DFT results

Rh2CuGe [Fm-3m], neutral Ge vacancy, 32-atom cell
functional: r²SCAN
average outward movement of the atoms coordinating the defect site: 0.033 Å
maximum host-atom displacement Δr_max: 0.071 Å

MgScAu2Si2 [P-6m2], neutral Si vacancy (V_Si), 24-atom supercell
functional: r²SCAN
average outward movement of the atoms coordinating the defect site: 0.004 Å
maximum host-atom displacement Δr_max: 0.225 Å